compound, space group, case, functional, result
Ta2Sn3Te10, P-3m1, "+3% biaxial strain in the (0001) plane, other dimensions held", r2SCAN+D3(BJ), mean distance to the closest neighbouring atom 2.913 Å; shortest Te–X distance (X in the first shell) 2.868 Å; maximum distance from Te to its first-shell neighbors 2.946 Å
CaNbO3, No. 221, in the unit cell of CaVO3, r2SCAN, mean distance to the closest neighbouring atom 2.047 Å; mean bond length between the Nb site and its 6 nearest neighbours 1.890 Å